According to DFT (r2SCAN), TaIrCuAl (F-43m, cubic) has a CBM effective mass of 0.35 m0.
According to DFT-PBEsol, BaMnP (P4/nmm, tetragonal) has an atomic volume of 24 Å³ per atom.
At the DFT (r2SCAN) level, Na₃InP₂ (Ibam, orthorhombic) (under biaxial strain of -3% in the (001) plane, other dimensions fixed) (remark: without LO-TO splitting) shows a maximum zone-center phonon frequency (no LO-TO splitting) of 306 cm-1.
At the DFT (r2SCAN) level, Cs6Te2SeS (P3) (remark: without LO-TO splitting) shows a maximum zone-center phonon frequency (no LO-TO splitting) of 367 cm-1.
According to PET-MAD-S 1.6 (machine-learned potential), La4Rh4PbSi3 (I4mm) has a lowest zone-center optical phonon frequency (negative if imaginary) of 57.81 cm-1.
According to hybrid DFT (HSE06), TiMo2Mn (F-43m) (remark: without LO-TO splitting) has a maximum zone-center phonon frequency (no LO-TO splitting) of 295 cm-1.
At the DFT (r2SCAN) level, Li₂LaLuTe₄ (P2/m, monoclinic) shows a mean bond length between the Lu site and its 6 nearest neighbours of 3.062 Å.
At the DFT (LDA) level, Sc2InAl2N5 (C2/m) (remark: doubtful: it includes the strain energy of another functional's geometry) shows a formation enthalpy of -1.5 eV/atom.
At the hybrid DFT (HSE06) level, PtPdSn₄ (P4/mmm, tetragonal) shows a lowest zone-center optical phonon frequency (negative if imaginary) of 67.01 cm-1.
According to HISS+SOC, Hg₄SSe₃ (P3m1, trigonal) (same cell size and shape as Cd₄SSe₃) has a calculated lowest direct band-gap energy E_dir of 0.177 eV.
At the DFT-PBEsol level, AlLaPtAu (R3m, rhombohedral) shows a lowest zone-center optical phonon frequency (negative if imaginary) of 93.43 cm-1, a phonon contribution to the basal-plane electrical resistivity at 300 K of 14.70 μΩ·cm, an e-ph resistivity at 300 K (I ∥ c) of 36.13 μΩ·cm, an electron-phonon coupling strength λ of 0.432 and a mean free path of electrons at 300 K of 7.785 nm.
At the DFT (r2SCAN) level, Na₃AgAu₂F₆ (C2/m, monoclinic) shows a formation enthalpy of -2.0 eV/atom.
At the HSEsol level, YPtAl (P-62m, hexagonal) (remark: doubtful: the average over energy may be far from the value at the Fermi level itself, and can even change the other way) shows a density of states within about 0.2 eV of the Fermi energy of 0.478 states/eV per atom.
At the DFT-PBEsol level, HgPb₄S₅ (R-3m, rhombohedral) shows an atomic volume of 25 Å³ per atom.
According to DFT-PBEsol, Zr₄GaSi (I422, tetragonal) has a lowest zone-center optical phonon frequency (negative if imaginary) of 115.6 cm-1.
At the HSE12 level, NaGaAs (C2/m, monoclinic) shows a calculated lowest direct band-gap energy E_dir of 1.181 eV.